Simulation summary

h-BN-like GaN with 8.33% In substitution on the cation sublattice, layers constrained to be planar, in-plane lattice fixed to that of wurtzite (0001) at -3% biaxial strain, one Ga₄₄In₄N₄₈ special quasirandom structure by r²SCAN+rVV10 (remark: not checked against measurements) → lattice constant a 3.111 Å, c-axis lattice constant 5.906 Å
rutile-phase TiO₂ containing 2 Al in place of Ti and 1 vacant O site per 8 formula units, most stable configuration found, (110)-oriented film at 50% of the strain needed to lattice-match MoO₂, Cm symmetry, axes of the ideal rutile cell (a ≤ b) by DFT (LDA) (remark: not checked against measurements; the film keeps a shear from its dopants' order) → a 4.595 Å, unit cell parameter b 4.595 Å, c lattice parameter 2.843 Å
rutile TiO2 with 1 W for Ti and 2 N for O in 16 formula units, lowest arrangement found, stress-free, space group Fmm2, the ideal rutile cell's axes a ≤ b by DFT (LDA) (remark: not checked against measurements) → a 4.567 Å, unit cell parameter b 4.567 Å, c lattice parameter 2.928 Å, cell volume divided by the number of formula units 30.54 Å^3, largest absolute difference between a cell angle and 90° 0.2 °
polar orthorhombic (Pca21) ZrO₂ with Ba on 6.25% of the cation sites and Ta on 12.5% of the cation sites, cell and ions relaxed to zero stress, single Zr₂₆Ta₄Ba₂O₆₄ SQS cell by DFT-HSE06 (remark: not checked against measurements) → lattice constant a 5.319 Å, b-axis lattice parameter 5.098 Å, c-axis lattice constant 5.111 Å
zincblende AlN with 4.17% of the anion sites occupied by P, Al₄₈P₂N₄₆ periodic cell, no epitaxial constraint, relaxed lattice by DFT (LDA) (remark: not checked against measurements) → lattice constant a 4.386 Å
In/Y co-doped rocksalt AlN with 12.5% In and 12.5% Y on the cation sites, cell and ions relaxed to zero stress, single Al₃₆In₆Y₆N₄₈ SQS cell by DFT-r2SCAN (remark: not checked against measurements) → lattice constant a 4.276 Å
TiO₂ (anatase, 16 f.u.) with V on 1 of the Ti sites and N on 1 of the O sites, stress-free Pm cell, most stable ordering found, in the frame of the ideal anatase cell with a ≤ b by DFT-PBEsol (remark: not checked against measurements) → a 3.760 Å, unit cell parameter b 3.794 Å, c lattice parameter 9.496 Å, cell volume divided by the number of formula units 33.86 Å^3, largest absolute difference between a cell angle and 90° 0.2 °
B1 MgO in which 2 Mg atoms are replaced by Ga and 2 more by Li, in 16 formula units, minimum-energy configuration among those sampled, fully optimized, P4/mmm symmetry, a ≤ b ≤ c in pseudocubic notation by DFT (LDA) (remark: not checked against measurements) → a 4.137 Å, unit cell parameter b 4.152 Å, c lattice parameter 4.152 Å, cell volume divided by the number of formula units 17.83 Å^3
strontium and zirconium co-doped zinc blende AlN, 12.5 at.% Sr and 12.5 at.% Zr on the cation sublattice, cell and ions relaxed to zero stress, single Al₃₆Sr₆Zr₆N₄₈ SQS cell by DFT-PBEsol (remark: not checked against measurements) → lattice constant a 4.584 Å
polar orthorhombic (Pca21) HfO₂ with Ca on 3.12% of the cation sites and Mo on 3.12% of the cation sites, cell and ions relaxed to zero stress, single Hf₃₀CaMoO₆₄ SQS cell by DFT-HSE06 (remark: not checked against measurements) → lattice constant a 5.259 Å, b-axis lattice parameter 5.039 Å, c-axis lattice constant 5.070 Å
rutile-phase TiO₂ containing 2 Sc in place of Ti and 1 vacant O site per 8 formula units, MoO₂-clamped (110) epitaxial film, most stable arrangement identified, space group Cm, ideal rutile axis convention with a ≤ b by DFT (LDA) (remark: not checked against measurements; for one orientation of the dopants; the film keeps a shear from its dopants' order) → a 4.932 Å, unit cell parameter b 4.946 Å, c lattice parameter 2.759 Å
layered hexagonal (held flat) Zn0.67Mg0.33O with Sr on 16.7% of the cation sites, stress-free, one quasi-random Zn24Mg16Sr8O48 cell by DFT-r2SCAN (remark: not checked against measurements) → lattice constant a 3.581 Å, c-axis lattice constant 4.514 Å
beryllium- and germanium-codoped wurtzite GaN, with 25% and 25% of cation sites occupied, respectively, cell and ions relaxed to zero stress, single Ga₂₄Be₁₂Ge₁₂N₄₈ SQS cell by DFT-HSE06 (remark: not checked against measurements) → lattice constant a 3.083 Å, c-axis lattice constant 5.013 Å
Na/Al co-doped rocksalt ZnO with 8.33% Na and 8.33% Al on the cation sites, cell and ions relaxed to zero stress, single Zn₄₀Na₄Al₄O₄₈ SQS cell by DFT-r2SCAN (remark: not checked against measurements) → lattice constant a 4.263 Å
(Sr, Zr) co-doped layered hexagonal GaN with 12.5% Sr and 12.5% Zr on the cation sites, layers held flat, cell and ions relaxed to zero stress, single Ga₃₆Sr₆Zr₆N₄₈ SQS cell by DFT-r2SCAN (remark: not checked against measurements) → lattice constant a 3.481 Å, c-axis lattice constant 4.828 Å
NbN (Fm-3m), under a constant hydrostatic pressure of 8 GPa by DFT-PBEsol (remark: in r2SCAN the structure is unstable, or nearly so, even before it's strained) → a 4.347 Å; vs measured: NbN (B1, Fm-3m) at ambient pressure: a = 4.375 Å
Ruddlesden-Popper Sr4Hf3O10, (001) film at +2% biaxial strain, space group P21/c, the ideal Ruddlesden-Popper cell's axes a ≤ b by r²SCAN+rVV10 (remark: not checked against measurements; the Ruddlesden-Popper cell can't hold tilts that may lower it) → a 4.161 Å, unit cell parameter b 4.161 Å, c lattice parameter 28.541 Å, cell volume divided by the number of formula units 247.07 Å^3, average bond angle at anions shared by neighboring octahedra 160.9 °, largest absolute difference between a cell angle and 90° 0.2 °
anatase TiO2 with 1 B for Ti and 1 interstitial H in 16 formula units, lowest arrangement found, stress-free, space group P1, the ideal anatase cell's axes a ≤ b by DFT (LDA) (remark: not checked against measurements) → a 3.734 Å, unit cell parameter b 3.744 Å, c lattice parameter 9.456 Å, cell volume divided by the number of formula units 33.04 Å^3, largest absolute difference between a cell angle and 90° 0.8 °
zinc blende Al0.67Sc0.33N with C on 2.08% of the anion sites and O on 2.08% of the anion sites, cell and ions relaxed to zero stress, single Al₃₂Sc₁₆CN₄₆O SQS cell by DFT (LDA) (remark: not checked against measurements) → lattice constant a 4.498 Å
perovskite SrHfO3 with 2 Nd for Sr and 1 Sr vacancy in 8 formula units, lowest arrangement found, stress-free, space group Pm, pseudocubic axes a ≤ b ≤ c by r²SCAN+rVV10 (remark: not checked against measurements) → a 4.040 Å, unit cell parameter b 4.057 Å, c lattice parameter 4.071 Å, cell volume divided by the number of formula units 66.70 Å^3, average bond angle at anions shared by neighboring octahedra 155.3 °, largest absolute difference between a cell angle and 90° 0.6 °
Pca2₁ Hf₀.₅Zr₀.₅O₂:C (3.12% anion-site substitution, 3.12% of O sites vacant for charge compensation), cell and ions relaxed to zero stress, single Hf₁₆Zr₁₆C₂O₆₀ SQS cell by DFT-HSE06 (remark: not checked against measurements) → lattice constant a 5.230 Å, b-axis lattice parameter 5.070 Å, c-axis lattice constant 5.092 Å
wurtzite ZnS doped with 33.3% Ca on the cation sites, cell and ions relaxed to zero stress, single Zn₃₂Ca₁₆S₄₈ SQS cell by r²SCAN+rVV10 (remark: not checked against measurements) → lattice constant a 4.027 Å, c-axis lattice constant 6.257 Å
layered hexagonal (held flat) ZnO with Se on 8.33% of the anion sites, stress-free, Zn48O44Se4 cell by r²SCAN+rVV10 (remark: not checked against measurements) → lattice constant a 3.453 Å, c-axis lattice constant 4.670 Å
BaSnO₃ (Pm3̄m), cubic perovskite structure by DFT-PBEsol → a 4.122 Å; vs measured: a = 4.117 Å (cubic)